Computed values

Within r²SCAN, Ag<sub>4</sub>Zn<sub>2</sub>Si<sub>2</sub>Se<sub>3</sub>S<sub>5</sub> [P1, triclinic] (remark: without LO-TO splitting) is found to have a maximum zone-center phonon frequency (no LO-TO splitting) of 507 1/cm.
Within PET-OMAD-S (machine-learned potential), Ga6PAs5 [C222] (remark: without LO-TO splitting) is found to have a maximum zone-center phonon frequency (no LO-TO splitting) of 339 1/cm.
Within PBEsol, CaMnSi<sub>2</sub>O<sub>6</sub> [R-3, rhombohedral] (-2% [11-20] uniaxial strain) (remark: without LO-TO splitting) is found to have a maximum zone-center phonon frequency (no LO-TO splitting) of 1046 1/cm.
Within PBEsol, ZnSnBi<sub>2</sub> [I-42d, tetragonal] (-0.75% [001] uniaxial strain) (remark: without LO-TO splitting) is found to have a maximum zone-center phonon frequency (no LO-TO splitting) of 170 1/cm.
In<sub>2</sub>Ga<sub>2</sub>P<sub>3</sub>As [P3m1, trigonal] was studied in r²SCAN (remark: without LO-TO splitting), where its maximum zone-center phonon frequency (no LO-TO splitting) equals 372 1/cm.
Within MACE-MPA-0 (machine-learned potential), CaYZn4 [Immm] (remark: without LO-TO splitting) is found to have a maximum zone-center phonon frequency (no LO-TO splitting) of 166 1/cm.
Within PET-MAD-S 1.6 (machine-learned potential), W<sub>3</sub>Ge<sub>4</sub>Si<sub>2</sub> [C222, orthorhombic] (remark: without LO-TO splitting) is found to have a maximum zone-center phonon frequency (no LO-TO splitting) of 386 1/cm.
Cs<sub>2</sub>Sn<sub>2</sub>Cl<sub>5</sub>I [Amm2, orthorhombic] (+2% biaxial strain parallel to (001), zero out-of-plane strain) was studied in PBEsol (remark: without LO-TO splitting), where its maximum zone-center phonon frequency (no LO-TO splitting) equals 244 1/cm.
SrZnAsI [R-3m, rhombohedral] (cell parameters taken from CaZnAsI) was studied in PET-OMat-S+D3(BJ) (machine-learned potential) (remark: without LO-TO splitting), where its maximum zone-center phonon frequency (no LO-TO splitting) equals 222 1/cm.
In<sub>5</sub>GaS<sub>8</sub> [I-4, tetragonal] (+2% [110] uniaxial strain) was studied in r²SCAN (remark: without LO-TO splitting), where its maximum zone-center phonon frequency (no LO-TO splitting) equals 322 1/cm.
AuCaBi [F-43m] was studied in MACE-MPA-0 (machine-learned potential) (remark: without LO-TO splitting), where its maximum zone-center phonon frequency (no LO-TO splitting) equals 161 1/cm.
Within r2SCAN+D3(BJ), Cs2SnBrCl3I2 [Fmm2] (+3% biaxial strain in the (100) plane) (remark: without LO-TO splitting) is found to have a maximum zone-center phonon frequency (no LO-TO splitting) of 277 1/cm.